With DFT-PBEsol, we obtain for a neutral gallium-on-nickel antisite (Ga_Ni) (site 1 of 3) in Y2Ni4Ga3Si (P-4m2, tetragonal) (30 atoms/cell) a density of states within about 0.4 eV of the Fermi level of 0.577 states/eV per atom. With r2SCAN+rVV10, we obtain for Cl substituting for S (next to 3 Mo) in TaMoS4 (P-6m2) (1 in 16) a density of states within about 0.4 eV of the Fermi level of 0.416 states/eV per atom. Calculations on an iron substitutional on copper (Fe_Cu) (site 1 of 2) in RhCu3 (I4/mmm, tetragonal) (substituted fraction x = 1/24) with DFT-r2SCAN yield a density of states within about 0.4 eV of the Fermi level of 0.690 states/eV per atom, a spin polarisation near the Fermi level of -14.96 %, a net spin moment of the cell of 5.855 μB and a largest spin moment on one atom of 3.409 μB. Calculations on Ni2As (Fm-3m, cubic) with MS-PBEl yield a density of states within about 0.4 eV of the Fermi level of 0.814 states/eV per atom. With DFT-HSE06, we obtain for a titanium substitutional on tungsten (Ti_W) in orthorhombic tungsten monoboride (substituted fraction x = 1/14) a density of states within about 0.4 eV of the Fermi level of 0.300 states/eV per atom. With DFT-r2SCAN, we obtain for MgAgCu2 (I-4m2, tetragonal) a density of states within about 0.4 eV of the Fermi level of 0.282 states/eV per atom. Calculations on neutral helium at an interstitial site (He_i) in La2Zn5Al3 (P-4m2, tetragonal) (30 atoms/cell) with DFT-r2SCAN yield a density of states within about 0.4 eV of the Fermi level of 0.358 states/eV per atom. Calculations on substitutional aluminum (Al_W) (12-fold site) in β-wolfram (substituted fraction x = 1/32) with DFT (LDA) yield a density of states within about 0.4 eV of the Fermi level of 0.481 states/eV per atom. Calculations on AuGeAs2 (I-42d, tetragonal) with PBEsol+D3(BJ) yield a density of states within about 0.4 eV of the Fermi level of 0.414 states/eV per atom. Calculations on a niobium substitutional on hafnium (Nb_Hf) in CaHfIr (P4/nmm, tetragonal) (substituted fraction x = 1/8) with DFT-PBEsol yield a density of states within about 0.4 eV of the Fermi level of 0.877 states/eV per atom. Calculations on a neutral C interstitial in Ca3HfPd4 (P4/mmm) (32-atom cell) with DFT (LDA) yield a density of states within about 0.4 eV of the Fermi level of 0.483 states/eV per atom. Calculations on a titanium substitutional on manganese (Ti_Mn) (site 2 of 2) in CrMn3S6 (R-3, rhombohedral) (substituted fraction x = 1/9) with r2SCAN+rVV10 yield a density of states within about 0.4 eV of the Fermi level of 0.363 states/eV per atom, a spin polarisation near the Fermi level of 90.72 %, a net spin moment of the cell of 24 μB and a largest spin moment on one atom of 4.170 μB. With r2SCAN+rVV10, we obtain for a lead substitutional on bismuth (Pb_Bi) in Pd3Bi2MnO8 (P-1, triclinic) (substituted fraction x = 1/4) a density of states within about 0.4 eV of the Fermi level of 0.099 states/eV per atom, a spin polarisation near the Fermi level of 6.79 %, a net spin moment of the cell of 5.858 μB and a largest spin moment on one atom of 2.647 μB. With HISS, we obtain for Ta5WRu6 (Immm) a density of states within about 0.4 eV of the Fermi level of 0.369 states/eV per atom. With N12-SX, we obtain for HfNi2Si2 (I4/mmm, tetragonal) a density of states within about 0.4 eV of the Fermi level of 0.373 states/eV per atom. With DFT-r2SCAN, we obtain for a tin substitutional on gallium (Sn_Ga) in Hf2Zn2Ga (P4/mbm, tetragonal) (substituted fraction x = 1/6) a density of states within about 0.4 eV of the Fermi level of 0.442 states/eV per atom. With DFT-r2SCAN, we obtain for an iron substitutional on cobalt (Fe_Co) (site 1 of 2) in Y5Co2Si (Fmmm, orthorhombic) (substituted fraction x = 1/8) a density of states within about 0.4 eV of the Fermi level of 0.872 states/eV per atom, a spin polarisation near the Fermi level of -8.63 %, a net spin moment of the cell of 5.731 μB and a largest spin moment on one atom of 2.537 μB. With HISS, we obtain for V5MoFe2 (I4/mmm) a density of states within about 0.4 eV of the Fermi level of 0.385 states/eV per atom. Calculations on a niobium substitutional on rhenium (Nb_Re) in Ca3ReO6 (P2_1/c, monoclinic) (substituted fraction x = 1/4) with DFT-PBEsol yield a density of states within about 0.4 eV of the Fermi level of 0.371 states/eV per atom, a spin polarisation near the Fermi level of 34.72 %, a net spin moment of the cell of 1.906 μB and a largest spin moment on one atom of 0.324 μB. Calculations on a lithium substitutional on magnesium (Li_Mg) in Mg2ScNi9 (R-3m, rhombohedral) (substituted fraction x = 1/6) with DFT-PBEsol yield a density of states within about 0.4 eV of the Fermi level of 1.062 states/eV per atom, a spin polarisation near the Fermi level of -7.73 %, a net spin moment of the cell of 2.619 μB and a largest spin moment on one atom of 0.120 μB. Calculations on Zr2Ta3Ge4 (P21/c) with BEEF-vdW yield a density of states within about 0.4 eV of the Fermi level of 0.372 states/eV per atom. With r2SCAN+SOC, we obtain for a bromine substitutional on sulfur (Br_S) in Zr3N2S (P6_3/mmc, hexagonal) (substituted fraction x = 1/6) a density of states within about 0.4 eV of the Fermi level of 0.288 states/eV per atom. With DFT-r2SCAN, we obtain for ZrTiTa3Si4 (P2_1, monoclinic) a density of states within about 0.4 eV of the Fermi level of 0.367 states/eV per atom and an energy of mixing from Ti2Ta3Si4 and Zr2Ta3Si4 in the P21/c structure of 5.139 meV/atom. Calculations on Li substituting for Ni in HfRuNiZn (Pmmm) (1 in 8) with DFT-PBEsol yield a density of states within about 0.4 eV of the Fermi level of 0.334 states/eV per atom.